Simulation summary

Q: What does DFT-PBEsol give for lutetium orthoniobate in C2/m?
A: The lowest zone-center optical phonon frequency (negative if imaginary) is 42.54 cm-1.